Formula  Space group  Case  Method  Ionization energy [eV]
AgCrHfS₄(101) surface  Imma  terminated by half a plane of Cr over Ag, from the bulk band edges  DFT-r2SCAN  4.99
Cu₄P₁₀Sn(011̄2) surface  R3m  terminated by half a plane of CuP₂ over Sn, from the bulk band edges  DFT-r2SCAN  5.20
TiSn9O20  C2/m  (11-1) surface, ending in 5 O over 5 Sn, from the bulk band edges  DFT-r2SCAN  8.36
Zn3Mo2O9  P21/m  (010) surface, ending in half a plane of Zn over 2 O, from the bulk band edges  DFT-HSE06  7.97
B₂₄CMg₂(001) surface  P4̄n2  terminated by half a plane of B over 10 B, from the bulk band edges  DFT-r2SCAN  5.97
Mg2TiO4  P4122  (100) surface, ending in 2 O over 2 Ti, from the bulk band edges  DFT-r2SCAN  7.38
F₆PbPt(112̄0) surface  R3̄m  terminated by 2 F over PbPtF₂, from the bulk band edges  DFT-HSE06  9.48
Al₂Ca₂MgO₁₂Si₃(001) surface  P1̄  terminated by O over O and O, from the bulk band edges  DFT-HSE06  7.62
Ba₄In₆O₁₃(100) surface  Iba2  terminated by half a plane of O over O, from the bulk band edges  DFT-HSE06  5.95
Be₂S₃Zn(010) surface  Fdd2  terminated by ZnBeS₂ over S, from the bulk band edges  DFT-r2SCAN  6.44
Ba₄O₁₂TiZr₃(101) surface  P4/mmm  terminated by O (out of BaO) over TiO (out of TiO₂), O (out of BaO), ZrO (out of ZrO₂) and BaO, from the bulk band edges  DFT-r2SCAN  6.29
AlCuSTe(111̄) surface  Cc  terminated by S over Al, from the bulk band edges  DFT-HSE06  5.69